Simulation summary

We ran r2SCAN on CoThP in P-6m2, #187 and found that its density is 9.87 g/cm³, its energy above competing phases is 96 meV/atom, its cohesive energy is 5.75 eV/atom and its states at Fermi level is 0.66 per eV per atom.

When TlAsTe₂ in R-3m, #166 is calculated with HSE06, the calculated band gap is 0.43 eV. In the lab, TlAsTe2 (amorphous) shows an optical gap of 0.62 eV (300 K).

When K₂GeCl₆ in P-3m1, #164 is calculated with HSE06, the calculated least direct gap is 3.23 eV.

When Be₃AsP in Cc, #9 is calculated with an independent-particle absorption spectrum (r2SCAN+rVV10, shifted to HSE06's gap), the photon energy at which absorption reaches 1 per μm is 2.48 eV, the electronic permittivity by independent particles is 9.67, the spread of the onset of absorption between polarisations is 0.23 eV and the calculated height of the onset of absorption above the band gap is 1.29 eV.

We ran r2SCAN on SrGaSn in P63mc and found that its phonon-limited resistivity at 300 K along the best direction in r2SCAN is 24.60 μΩ cm, its ratio of the highest to the lowest resistivity by direction in r2SCAN is 2.79, its phonon-limited resistivity at 77 K by Ziman's formula in r2SCAN is 8.90 μΩ cm, its rise of the phonon-limited resistivity with temperature at 300 K in r2SCAN is 0.345 % per K, its Drude lifetime of the electrons at 300 K in r2SCAN is 8.7 fs and its plasma energy in r2SCAN is 3.61 eV.

We ran HSE06 on ThTlNS in P-3m1, #164 and found that its formation energy is -1.49 eV per atom.

When Nb₂C in P-3m1, #164 is calculated with r2SCAN, from the optical spectrum, the plasma energy of the free electrons is 3.17 eV.

We ran r2SCAN on Dy₂OS₂ in Pnma, #62 (temperature: 300) and found that its lattice thermal conductivity in its best direction at 300 K by the Boltzmann equation in r2SCAN is 6.99 W/(m K), its mean lattice thermal conductivity with one isotope of each element at 300 K by the Boltzmann equation in r2SCAN is 4.38 W/(m K), its share of the heat-carrying phonons' scattering that is by four-phonon collisions at 300 K by the Boltzmann equation in r2SCAN is 5 % and its free path beyond which half of the heat is carried at 300 K by the Boltzmann equation in r2SCAN is 44.3 nm.

When Sr3Au2O6 in Pmmm is calculated with HSE06, the calculated least direct gap is 3.44 eV.

When Cd₂SrSb₂ in P-3m1, #164 is calculated with HSE06, the calculated least direct gap is 0.67 eV.

When MgNa₂F₄ in Pbam, #55 is calculated with r2SCAN+rVV10, the volume is 11.5 Å³ per atom.

When AlInP₂S₈ in P222, #16 is calculated with rev-vdW-DF2, the formation energy is -0.43 eV per atom.

When In₄HgPd₅ in R-3m, #166 is calculated with r2SCAN, the net magnetic moment is 0.00 μB per atom.

When NiMgAs in F-43m, #216 is calculated with r2SCAN, the calculated band gap is 0.00 eV.

When half-Heusler SnPtZr is calculated with r2SCAN+rVV10, the static dielectric constant is 19.5.

We ran r2SCAN+rVV10 on NbOBrCl in C2, #5 and found that its calculated Kane energy of the transition across the least direct gap is 0.00 eV.

We ran r2SCAN on CsBr₃ in R-3m, #166 and found that its density is 4.05 g/cm³, its energy above competing phases is 14 meV/atom and its cohesive energy is 2.26 eV/atom.

We ran PBEsol, quasi-harmonic to first order on ω-Zr in P6/mmm, #191 and found that its mean linear thermal expansion at 300 K by PBEsol is 7.2 10⁻⁶/K, its mean linear thermal expansion from 300 to 1000 K by PBEsol is 7.5 10⁻⁶/K and its mean Grüneisen parameter at 300 K by PBEsol is 1.18. In experiments on Zr (P63/mmc), the Grüneisen parameter is 1.09. In experiments on Zr (hcp, P63/mmc), the linear thermal expansion coefficient is 5.9 10⁻⁶/K (293 to 313 K).

When PdTe in R3m, #160 is calculated with r2SCAN, the share of sunlight that a flat surface absorbs is 39 %, the plasmonic quality −ε1/ε2 at 633 nm is 0.23, the reflectance at 633 nm is 60 % and the transmittance of daylight through a film 10 nm thick is 25 %.

When Zr₂Te₃Br in P3m1, #156 is calculated with PET-MAD, harmonic (on a structure that the potential relaxed and DFT didn't), the lowest optical phonon at Γ (negative if imaginary) by a learned potential is 17 cm⁻¹, the highest phonon at Γ without the LO shift by a learned potential is 241 cm⁻¹, the lowest phonon among the waves that double the cell (negative if imaginary) by a learned potential is -47 cm⁻¹, the most imaginary phonon (negative, or 0 if there is none) by a learned potential is -47 cm⁻¹ and the top of the phonon spectrum by a learned potential is 241 cm⁻¹.

We ran r2SCAN on InMg₃Sr₂ in P6₃/mmc, #194 and found that its formation energy is -0.27 eV per atom.

When Li2GeO3 in Cmc21 is calculated with HSE06, the net magnetic moment is 0.00 μB per atom.

When RhAsS in Pmn2₁, #31 is calculated with HSE06, the calculated band gap is 0.83 eV. Experiment gives RhAsS (phase not stated) a band gap of 1.2 eV.

When h-BN in P63/mmc is calculated with r2SCAN+rVV10, the density is 2.33 g/cm³, the energy above competing phases is -1250 meV/atom and the cohesive energy is 6.96 eV/atom. In experiments on it, the density is 2.29 g/cm³ (hexagonal) and the cohesive energy is 6.6 eV per atom (hexagonal).